- VTi2HfSe8 (P2/m, #10), nanosheet, 2-layer stack: HISS (remark: doubtful: this k-mesh is coarse for a metal) work function Φ 6.32 eV